{"compound": "Pb₃MgTa₂O₉", "space_group": "#156", "method": "r²SCAN", "magnetic moment [μB/atom]": 0.00}
{"compound": "RhBi₃", "space_group": "#62", "method": "r2SCAN+D4", "magnetic moment [μB/atom]": 0.00}